DFT results

Cs2CeO3 (Cmc21) | HSE06+D3 | theoretical band gap: 4.1 eV
orthorhombic PrYO3 (Pnma) | HSE06 (remark: 4f levels left out) | theoretical band gap: 6.3 eV
triclinic AlI3Cl6 (P-1) | HSE06 | theoretical band gap: 2.5 eV
cubic Zn3BeTe4 (P-43m) | G0W0 with spin-orbit coupling | theoretical band gap: 2.9 eV